r²SCAN predicts that HgZn2S2Te (Imm2, orthorhombic) has a lattice parameter along the a axis of 4.051 Å, a unit-cell parameter b of 12.44 Å and a lattice parameter c of 5.755 Å.